Calculated properties

Sn7Pb2Cs4 (Imm2, #44) by HSE06 hybrid DFT => computed lowest direct bandgap 1.77 eV